{"formula": "hafnon (HfSiO₄)", "case": "P–Ti complex (P_Si–Ti_Hf), charge -3, C1 symmetry", "xc": "DFT (r2SCAN)", "mean distance from P to 3 O neighbours (for the defect's P) [Å]": 1.578, "net spin moment [μB]": 2}
{"formula": "amorphous oxide with a metal composition of In:Ga:Zn = 1:3:6", "case": "O atom (bonded to 2 Ga and 1 Zn; 2.78 Å from the defect) at an O vacancy holding one H (charge +1; as H on metal; the missing O was bonded to 4 Zn; nearest metals Zn at 2.0 Å, Zn at 2.0 Å, Zn at 2.9 Å, Zn at 2.9 Å and Zn at 3.3 Å)", "xc": "HSE06 on r²SCAN geometries", "remark": "such values missed their lab check; a learned potential made the glass", "quadrupole coupling C_Q of ¹⁷O [MHz]": 5.23}
{"formula": "gas-phase dissociative ionization e⁻ + SiF3(OtBu) → SiF2(OtBu)⁺ + F + 2 e⁻", "xc": "CCSD(T)//ωB97X-D3(BJ)", "remark": "not checked against measurements", "thermochemical threshold energy at 0 K [eV]": 14.54}
{"formula": "oxygen vacancy with incorporated hydrogen near the interface between amorphous Al₂O₃ and the amorphous SiO₂ beneath it", "case": "5.2 Å into the amorphous Al2O3 from interface 1", "xc": "hybrid DFT (HSE06)", "remark": "one site in one model; the passivant doesn't stay bonded at the defect; includes a wider rearrangement of the stack; its depth differs with its charge; this method missed its lab check", "transition level above valence band of amorphous Al2O3 (+3/+1) [eV]": 3.64}
{"formula": "Cu(110) clean surface", "case": "reaction WCl5 → WCl4* + Cl* (dissociative adsorption), 1.08 nm² cell", "xc": "RPBE//r²SCAN+rVV10", "remark": "not checked against measurements", "adsorption energy before reaction (negative if bound) [eV]": -1.29, "reaction energy (from the separated reactants to the product) [eV]": -1.12, "reaction energy (from the separated reactants to the product, at the best site found) [eV]": -1.79}
{"formula": "InGaZnO4", "sg": "P2/m", "case": "Al on Zn's site next to interstitial O, with its cations ordered, net spin 0 μB at charge +1 and 1 μB at charge 0, in a metastable form at charge +1", "xc": "DFT (r2SCAN)", "remark": "one charge is never the lowest (negative U); this method missed its lab check", "transition level above valence band (+1/0) [eV]": 0.79, "transition level below conduction band (+1/0) [eV]": 1.00}
{"formula": "aqueous cleavage of the Ge-O bond of GeH(GeH3)2-OH (a cluster model of germanium) by OH⁻", "case": "3 further explicit waters, etchant at 1 mol/L, associative path", "xc": "PBE0-D3(BJ)/SMD//B3LYP-D4", "remark": "this method missed its lab check", "Gibbs energy of the reactant complex relative to the separated reactants (25 °C) [kJ/mol]": 11.0, "Gibbs energy of the first transition state relative to the separated reactants (Ge-O forms and H transfer, 25 °C) [kJ/mol]": 38.8, "Gibbs energy of the intermediate relative to the separated reactants (adduct, 25 °C) [kJ/mol]": 38.2, "Gibbs energy of the second transition state relative to the separated reactants (Ge-O breaks and H transfer, 25 °C) [kJ/mol]": 38.4, "Gibbs energy of the product complex relative to the separated reactants (25 °C) [kJ/mol]": 12.6}
{"formula": "CH₃NCCH₂ on Al/Cu-terminated η2-CuAl(001) (axis setting b < c < a)", "xc": "RPBE//rev-vdW-DF2", "remark": "the same calculation in rev-vdW-DF2 missed its lab check", "adsorption energy (negative if bound) [eV]": -1.81, "formation energy (against CH4(g), NH3(g) and H2(g)) [eV]": 3.56}
{"formula": "O₃ adsorbed on the clean Re(0001) surface", "case": "coverage 0.95 per nm², intact", "xc": "r²SCAN+rVV10", "remark": "at best metastable, as a reacted form is lower in r2SCAN+rVV10", "deformation energy of the surface [eV]": 0.64, "deformation energy of the adsorbate [eV]": 1.05, "interaction energy of the deformed adsorbate and surface [eV]": -5.48, "nonlocal dispersion term of the adsorption energy [eV]": -0.22, "zero-point energy change on adsorption [eV]": -0.01, "highest harmonic wavenumber of the adsorbate [cm-1]": 794}
{"formula": "Al-terminated γ-TiAl(110) slab with O in a subsurface interstitial position", "case": "indices of the four-atom cell, the most weakly bound atom of an adsorbed layer of 10.2 O atoms/nm² (7 per cell), with the others left on the surface, most stable site up to 2.15 Å deep", "xc": "BEEF-vdW on rescaled rev-vdW-DF2 geometries", "remark": "the same calculation in rev-vdW-DF2 missed its lab check on pure metals; metastable, as a structure with another adatom moved lies lower", "energy relative to O on the surface [eV]": 0.24}
{"formula": "the aqueous cleavage of the Si-O bond of Si(OH)F2-OSi(OH)3 (a cluster model of SiO2) by H2F3⁻", "case": "3 further explicit waters, etchant at 1 mol/L, associative path", "xc": "ωB97M-V/C-PCM//B3LYP-D4", "remark": "this method missed its lab check", "Gibbs energy of the third intermediate relative to the separated reactants (adduct, 25 °C) [kJ/mol]": -17.6, "Gibbs energy of the fourth transition state relative to the separated reactants (H transfer, 25 °C) [kJ/mol]": -12.2, "Gibbs energy of the fourth intermediate relative to the separated reactants (adduct, 25 °C) [kJ/mol]": -15.5, "Gibbs energy of the fifth transition state relative to the separated reactants (Si-O breaks and H transfer, 25 °C) [kJ/mol]": -4.2, "Gibbs energy of the product complex relative to the separated reactants (25 °C) [kJ/mol]": -14.4}
{"formula": "BN", "case": "recoiling N atom, hexagonal BN structure, bonded to 3 B, 192-atom cell at 0 K, at r2SCAN+rVV10's lattice, kicked along [1 -0.27 -0.73 -0.74], 64° from pointing at a bonded neighbour, on a line that passes 0.7 Å from the B atom 4.0 Å ahead, one trajectory after a recoil of 29.7 eV", "xc": "r²SCAN molecular dynamics", "number of vacant B sites left": 0.00, "number of vacant N sites left": 1, "number of atoms left out of place (interstitial, shifted or on another element's site)": 2, "number of atoms that took a like atom's site": 0.00, "final distance of the struck atom from its site [Å]": 2.5}
{"formula": "the transition state of the gas-phase ligand exchange Ti(CH3)Cl3 + BCl3 → TiCl4 + BCl2CH3", "case": "singlet path", "xc": "ωB97X-D3(BJ)", "B-C distance (forming bond) [Å]": 2.43, "B-C Mayer bond order (forming bond)": 0.19}
{"formula": "sinoite (Si₂N₂O)", "case": "Si-site Ni, charge +1, spin 5/2, about C1 symmetry, nucleus: Si with 1 O at 1.61 Å and 3 N at 1.71 to 1.74 Å, 3.09 Å from the atom with the most spin, mean of 2 alike", "xc": "DD-PBE0 on HSE06 geometries", "remark": "the isotropic part lacks core polarization", "isotropic ²⁹Si hyperfine coupling a [MHz]": 5.53, "axial ²⁹Si hyperfine coupling b (A∥ = a + 2b) [MHz]": -0.22}
{"formula": "initially bare cubic TaN(100), after replacing 7.8 N per nm² by 2 O each", "case": "0.77 nm² cell", "xc": "RPBE//r²SCAN+rVV10", "remark": "a rebuilt layer, which a real surface needn't reach; r2SCAN+rVV10's magnetism here may be an artefact; the slab may be too thin; the starting surface has a lower form", "work function [eV]": 4.64, "change in work function from the unmodified surface [eV]": 1.70}
{"formula": "w-AlN", "case": "Al-site Mn, net spin 4 μB at charge 0 and 5 μB at charge -1", "xc": "DD-r²SCAN", "remark": "from an extrapolated curve; such barriers missed their lab check, and real ones can be far lower", "classical capture barrier from the configuration-coordinate curves (hole capture at charge -1) [eV]": 1.23}
{"formula": "decomposition of chemisorbed or physisorbed SiHCl₃ to surface-bound SiCl₃ and H on Si/Ti-terminated Ti₅Si₃(0001)", "xc": "r²SCAN+rVV10//rev-vdW-DF2", "remark": "not checked against measurements; run without spin, with rev-vdW-DF2's change with spin added; the program warned about an electronic state", "reaction energy (each species adsorbed separately) [eV]": -1.54}
{"formula": "HfB₂", "sg": "P6/mmm", "case": "B-site Fe", "xc": "DFT (r2SCAN)", "remark": "not checked against measurements; may not be converged with the cell's size", "solution energy (against bulk Fe and bulk B) [eV]": 4.34}
{"formula": "H-Si(100) surface (2×1, 1 H on each dimer atom)", "case": "etch step (*Si)2(*SiH)Si• + CH2F2(g) → (*Si)2(*SiH)SiF + CH2F(g) (the dangling bond taking F from CH2F2), 1.18 nm² cell", "xc": "HSE06-D3(BJ)//r²SCAN+rVV10", "remark": "this method missed its lab check on barriers; semilocal DFT tends to lower or remove radicals' barriers", "activation barrier (from the adsorbed state) [eV]": 1.24, "transition-state energy (relative to the separated reactants) [eV]": 1.06, "reverse barrier (from the adsorbed products) [eV]": 1.72, "overall barrier (largest rise from any state to a later one, desorption included) [eV]": 1.24}
{"formula": "additional lanthanum atom in an amorphous Si-rich SiN:H matrix with 13 atomic percent hydrogen", "case": "mean over cells' lowest sites", "xc": "HSE06 on r²SCAN geometries", "remark": "not checked against measurements; the glass is a bond-switching model", "transition level above valence band (+3/+1) [eV]": 0.72}
{"formula": "atomic N adsorbed on Ir(111) precovered with 1.9 (MeCp) per nm²", "case": "1.61 nm² cell", "xc": "rev-vdW-DF2", "remark": "this method missed its lab check on clean surfaces", "formation energy (against NH3(g) and H2(g)) [eV]": 0.57}
{"formula": "MgO", "sg": "Fm3̄m", "case": "As at an interstitial site, charge -1", "xc": "DFT (PBEsol)", "on-site force constant of As (softest direction) [eV/Å²]": 20.8, "on-site force constant of As (intermediate direction) [eV/Å²]": 20.8, "on-site force constant of As (stiffest direction) [eV/Å²]": 34.5}
{"formula": "Be", "sg": "P6₃/mmc", "case": "in shear on (10-10) along [-12-10], other stresses relaxed", "xc": "RPBE", "true shear stress (at 15.7% shear strain) [GPa]": 13.9, "true shear stress (at 17.5% shear strain) [GPa]": 13.6, "true shear stress (at 21% shear strain) [GPa]": 9.00}
{"formula": "4H-SiC", "case": "Mg–Mg complex (Mg_Si–Mg_Si), 4H polytype, charge +1, spin 5/2, on the hexagonal site of Si and the quasi-cubic site of Si, about Cs symmetry, nucleus: Mg with 4 C at 2.08 to 2.13 Å, part of the defect, 2.08 Å from the atom with the most spin, mean of 2 alike", "xc": "DD-PBE0 on HSE06 geometries", "remark": "the isotropic part lacks core polarization", "isotropic ²⁵Mg hyperfine coupling a [MHz]": 4.03, "axial ²⁵Mg hyperfine coupling b (A∥ = a + 2b) [MHz]": 0.42}